* SnIn2ZnO6 (space group #146), neutral tin self-interstitial (Sn_i), 40 atoms/cell: r²SCAN largest atomic shift in the host crystal 1.460 Å